Computed values

initially clean Ir(111) after adsorption of 1.3 Br atoms per nm², 0.76 nm² cell by r2SCAN+rVV10 (remark: from a provisional projection) -> mean Br-Ir ICOHP (added Br bonded to 3 Ir, in an fcc hollow) -1.75 eV, mean Br-Ir bond order ICOBI (added Br bonded to 3 Ir, in an fcc hollow) 0.28